DFT results

An In atom (neighbours O at 2.13, 2.16, 2.19, 2.22, 2.25 and 2.37 Å; nearest metal In at 3.26 Å; 2.53 Å from the defect) at interstitial H (charge +1; as a hydroxyl; nearest metals In at 2.5 Å, In at 2.7 Å, In at 2.7 Å, In at 2.8 Å and In at 2.9 Å) in amorphous In-Ga oxide (In:Ga = 2:1) was studied in r2SCAN ΔSCF (remark: not checked against measurements; a learned potential made the glass; without the cell's charged background, about 0.2 eV higher per unit of positive charge), where its EB(In 3d) − ⟨EB(In 3d, defect-free film)⟩ equals 0.51 eV.

Within r2SCAN ΔSCF, an In atom (neighbours O at 2.07, 2.09, 2.14, 2.15 and 2.24 Å; nearest metal Zn at 2.92 Å; 2.34 Å from the defect) at an O vacancy (charge +2; the missing O was bonded to 2 In and 1 Zn; nearest metals Zn at 2.3 Å, In at 2.3 Å, In at 2.5 Å, Zn at 3.0 Å and Zn at 3.1 Å) in In-Zn-O in the amorphous phase (In:Zn at. ratio 5:1) (remark: not checked against measurements; a learned potential made the glass; without the cell's charged background, about 0.2 eV higher per unit of positive charge) is found to have an EB(In 3d) − ⟨EB(In 3d, defect-free film)⟩ of 0.36 eV.

An In atom (with a share of the trapped electrons; neighbours O at 2.18, 2.25, 2.26, 2.36 and 2.43 Å; nearest metal Zn at 2.84 Å; 1.83 Å from the defect) at an O vacancy (charge 0; the missing O was bonded to 1 In and 2 Zn; nearest metals Zn at 1.7 Å, Zn at 1.8 Å, In at 1.8 Å, In at 3.2 Å and Ga at 3.5 Å) in In-Ga-Zn oxide (amorphous, 3:1:2 metal atomic ratio) was studied in LAK ΔSCF on r2SCAN geometries (remark: not checked against measurements; a learned potential made the glass), where its EB(In 3d) − ⟨EB(In 3d, defect-free film)⟩ equals 0.03 eV.

Within r2SCAN ΔSCF, an In atom (with a share of the trapped electrons; neighbours O at 2.17, 2.18, 2.20 and 2.26 Å; H at 2.12 Å; nearest metal In at 2.69 Å; 1.79 Å from the defect) at an O vacancy holding one H (charge -1; as H on metal; the missing O was bonded to 4 In; nearest metals In at 1.8 Å, In at 2.1 Å, In at 2.5 Å, In at 2.5 Å and Ga at 3.4 Å) in In-Ga-Zn oxide (amorphous, 4:1:1 metal atomic ratio) (remark: not checked against measurements; a learned potential made the glass; it may ionize in a larger cell; metals trap two of the electrons, and in HSE06 such forms are almost never as stable as charge +1; without the cell's charged background, about 0.2 eV higher per unit of positive charge) is found to have an EB(In 3d) − ⟨EB(In 3d, defect-free film)⟩ of -0.04 eV.

An In atom (bonded to 5 O at 2.08 to 2.24 Å; 2.5 Å from the defect's centre; 7.0 Å into the amorphous In3GaZn2O8 from the other interface) at an O vacancy with added 2 H (charge +4; 6.8 Å into the amorphous In3GaZn2O8 from the interface) in a stack of a-Al2O3/a-In3GaZn2O8 stack was studied in HSE06 ΔSCF (remark: atoms' shifts narrowly missed their lab check; one small model of the interface; includes a wider rearrangement of the stack; an unsure alignment; the passivant doesn't stay bonded at the defect; the defect has rebonded away from its first site), where its In 3d core-level shift (CLS) referenced to the same atom in the defect-free cell equals 1.42 eV.

Within HSE06 ΔSCF on r2SCAN geometries, a metal with a share of the trapped electrons at an O vacancy (charge 0) in low-density amorphous structure of InGaZnO4 at 5.53 grams per cubic centimetre (remark: not checked against measurements; a learned potential made the glass; some sites may ionize in a larger cell; some sites include a lasting rearrangement of the glass) is found to have an In 3d core-level binding energy shift relative to the In average in the defect-free film (maximum over 26 sites where the atom is In) of 0.60 eV, a 1σ spread of the In 3d core-level binding-energy shift over 26 sites where that atom is In of 0.38 eV and an average In 3d chemical shift for indium bonded to 5 O (3 sites, relative to the mean indium binding energy in the defect-free film) of -0.35 eV.

Within r2SCAN ΔSCF, an In atom (neighbours O at 2.05, 2.11, 2.11, 2.11 and 2.25 Å; nearest metal Ga at 2.97 Å; 2.6 Å from the defect) at interstitial H (charge +1; as a hydroxyl; nearest metals Ga at 2.5 Å, In at 2.6 Å, Ga at 2.6 Å, In at 2.6 Å and Ga at 2.7 Å) in In-Ga-O in the amorphous phase (In:Ga at. ratio 1:5) (remark: not checked against measurements; a learned potential made the glass; without the cell's charged background, about 0.2 eV higher per unit of positive charge) is found to have an EB(In 3d) − ⟨EB(In 3d, defect-free film)⟩ of -0.16 eV.

An In atom (neighbours O at 2.04, 2.15, 2.16, 2.21 and 2.24 Å; nearest metal Zn at 3.15 Å; 2.49 Å from the defect) at an O vacancy (charge +2; the missing O was bonded to 3 In and 1 Zn; nearest metals Zn at 2.0 Å, In at 2.4 Å, In at 2.5 Å, In at 2.6 Å and In at 3.3 Å) in amorphous In-Zn oxide (In:Zn = 2:1) was studied in r2SCAN ΔSCF (remark: not checked against measurements; a learned potential made the glass; without the cell's charged background, about 0.2 eV higher per unit of positive charge), where its EB(In 3d) − ⟨EB(In 3d, defect-free film)⟩ equals 0.23 eV.